Computed values

Se0.49Si0.45As0.06 glass by r2SCAN+rVV10 (remark: a learned potential made the glass) => mean Born charge (As) -0.53 e, mean Born charge (Se) -1.30 e, mean Born charge (Si) 1.48 e
As0.39Te0.31Ge0.3 glass by r2SCAN with HSE06's shift (remark: a learned potential made the glass) => refractive index at 1550 nm 4.464